ordered CdSe0.5Te0.5 in I-42d, No. 122 / DFT-LDA (remark: without LO-TO splitting) / highest zone-center phonon: 198 cm-1
Cs1 Na2 Sb1 in Fm-3m, No. 225 / GGA-PBEsol / hole mass (harmonic mean over directions): 0.201 m_e / shear modulus (Hill average): 9.78 GPa / Young's modulus (Hill average): 25.10 GPa / elastic constant C11: 38.87 GPa / elastic constant C12: 9.45 GPa
Ge1 In4 P2 S1 in I-42m, No. 121 / SCAN (remark: doubtful: it includes the strain energy of another functional's geometry) / formation energy: -0.34 eV/atom
TiCu2Al in Fm-3m, -1.5% uniaxial strain along [110] / vdW-DF2 / lowest optical phonon at the zone centre (negative if imaginary): 131.3 cm⁻¹
cesium hexafluoroaurate in R-3, No. 148, -3% biaxial strain parallel to (10-10), zero out-of-plane strain / r2SCAN meta-GGA / lowest optical phonon at the zone centre (negative if imaginary): 70.78 cm⁻¹ / mean electronic relative permittivity: 2.551 / long-wavelength refractive index (mean over directions): 1.597
Hf1 Ni2 P2 in I4/mmm, No. 139 / MACE-MPA-0 (machine-learned potential) (remark: without LO-TO splitting) / highest zone-center phonon: 451 cm-1
Zn3Al in C2/m, -2% biaxial strain in the (010) plane / GGA-PBEsol (remark: without LO-TO splitting) / highest zone-center phonon: 307 cm-1
K1 Na2 P1 in R3m, No. 160 / PBEsol on HSE06 bands + SOC / electron mobility at 300 K (mean over directions): 310.2 cm²/(V s) / electron mobility at 300 K (in the basal plane): 310.4 cm²/(V s) / electron mobility at 300 K (along c): 309.8 cm²/(V s)
Mg1 Se2 in R-3m, No. 166, biaxially strained by +2.4% in the (0001) plane / AM05 / lowest optical phonon at the zone centre (negative if imaginary): 79.65 cm⁻¹
B2 Cl1 F1 Se2 in Amm2, No. 38 / GGA-PBEsol (remark: doubtful: it includes the strain energy of another functional's geometry) / formation energy: -0.82 eV/atom
B4 Cr3 in Immm, No. 71 / r2SCAN meta-GGA / lowest optical phonon at the zone centre (negative if imaginary): 181.1 cm⁻¹
B1 Ga4 P4 Sb1 in R3m, No. 160, at p = 9 GPa / HSE12s / density of states within about 0.2 eV of the Fermi level: 0.090 states/eV per atom